Simulation summary

DFT-r2SCAN predicts that Zn₁₆RhY₂ in R3m has a hyperbolic window width of 0.00 eV and a mean interband ε″ (800–2500 nm) of 56.
DFT-r2SCAN predicts that Zn₃AgMg₄ in R3̄m has a hyperbolic window width of 0.00 eV and a mean interband ε″ (800–2500 nm) of 48.
DFT-r2SCAN predicts that Tl₂Sr in P6₃/mmc has a hyperbolic window width of 0.00 eV and a mean interband ε″ (800–2500 nm) of 29.
DFT-r2SCAN predicts that Ag₃Mg₂Y₃ in Immm has a hyperbolic window width of 0.00 eV and a mean interband ε″ (800–2500 nm) of 34.
DFT-r2SCAN predicts that NbTa₃Mg₄N₈ in R3̄m has a hyperbolic window width of 0.94 eV and a mean interband ε″ (800–2500 nm) of 0.65.
DFT-r2SCAN gives SrCuGa in P-62m a hyperbolic window width of 0.00 eV and a mean interband ε″ (800–2500 nm) of 33.
DFT-r2SCAN predicts that Ga₂Ni₃Sr in P6/mmm has a hyperbolic window width of 0.00 eV and a mean interband ε″ (800–2500 nm) of 40.
DFT-r2SCAN gives LaY3Rh4 in R-3m a hyperbolic window width of 0.00 eV and a mean interband ε″ (800–2500 nm) of 34.